PET-OMat-S (machine-learned potential) predicts that the (110) surface of Fe2Ni3Cu [P4/mmm, No. 123] (5.3 Å thick layer) has a surface energy γ of 2.3 J/m2.
PET-OMat-S+D3(BJ) (machine-learned potential) predicts that the (11-20) surface of CsLaTe2 [R-3m] (4.7 Å film) has a surface energy γ of 0.4 J/m2.